When an In atom (neighbours O at 2.02, 2.11, 2.13, 2.15 and 2.18 Å; nearest metal In at 3.10 Å; 4.56 Å from the defect) at interstitial H (charge 0; as H on metal; nearest metals Zn at 1.7 Å, Zn at 2.3 Å, Zn at 2.9 Å, Ga at 3.1 Å and In at 3.4 Å) in low-density a-InGaZnO4 model with ρ = 5.24 g·cm⁻³ is calculated with HSE06 on r2SCAN geometries (remark: a learned potential made the glass; this form is never the stable one in HSE06), the net s spin on the atom (in its PAW sphere) is 0.001 electrons, the net p spin on the atom (in its PAW sphere) is 0.003 electrons and the net d spin on the atom (in its PAW sphere) is 0.002 electrons.